## AuCu2Al (P4/mmm)
PBEsol results
DOS near EF (about ±0.2 eV): 0.299 states/eV per atom
Fermi velocity averaged over the Fermi surface: 10.58 10⁵ m/s
isotropic shear modulus μ (Hill approximation): 49.69 GPa
Young's modulus (Voigt–Reuss–Hill average): 134.8 GPa
c11: 193.3 GPa
c12: 144.5 GPa

## Ti2TaS6 (C2/m, monoclinic)
r²SCAN results
DOS near EF (about ±0.2 eV): 0.389 states/eV per atom

## PdAu (R-3m, rhombohedral), ε_biax = +1.5% in the (11-20) plane
PBEsol results
DOS near EF (about ±0.2 eV): 0.690 states/eV per atom
Fermi velocity averaged over the Fermi surface: 4.983 10⁵ m/s
total energy per atom referenced to zero strain: 5.857 meV/atom
average in-plane stress (tensile positive): 3.917 GPa

## Au4Zn4Ge (I4/mmm, tetragonal), lattice parameters set to Au4Ag4Ge values
r²SCAN results
DOS near EF (about ±0.2 eV): 0.284 states/eV per atom
c11: 33.30 GPa
c12: 119.8 GPa
c13: 67.72 GPa
c33: 88.91 GPa
c44: -7.50 GPa